Computed values

Within PET-OMat-S (machine-learned potential), tetragonal Hf2Si (I4/mcm) (uniaxial [100] strain of +1.5%) is found to have a strain energy Es of 2.333 meV/atom and a uniaxial normal stress (compression negative) of 2.729 GPa.
Within MACE-MPA-0 (machine-learned potential), TiAu6Sn (C2/m) (+2.25% biaxial strain in the (001) plane, other dimensions held) (remark: doubtful: it relaxed to a cell whose proportions differ from the given one's by over 8%) is found to have a strain energy Es of 12.82 meV/atom and an average in-plane stress (tensile positive) of 4.513 GPa.